{"compound": "TaS", "space_group": "P-6m2, No. 187", "system": "(11-20) surface plane, 4.9 Å thick", "method": "BLYP", "work function Φ [eV]": 3.27}
{"compound": "InAl3O6", "space_group": "R3, No. 146", "system": "neutral missing In atom, cell size N_atoms = 40", "method": "PBEsol", "total spin moment m_s of the cell [μB]": 2.999, "largest atomic spin magnetic moment [μB]": 0.421}
{"compound": "rock-salt HfN", "system": "(001) surface plane, 18.2 Å thick", "method": "PBE", "density of electronic states g(E) within roughly 0.2 eV on either side of the Fermi level [states/eV per atom]": 0.307}
{"compound": "In2GaN3", "space_group": "P3m1, No. 156", "system": "Zn atom occupying a Ga lattice site (site 1 of 2), substituted fraction x = 1/6", "method": "PBE", "remark": "doubtful: it includes the strain energy of another functional's geometry", "substitution energy E_sub [eV]": 1.98}